Simulation summary

With GGA-PBEsol, we obtain for Ti$_5$Nb$_3$SnO (110) in C222$_1$ an E$_{surf}$ of 2.10 J m-2. With r²SCAN, we obtain for Hf$_6$Sn$_3$C$_4$ (0001) in P6$_3$/mmc an E$_{surf}$ of 0.54 J m-2.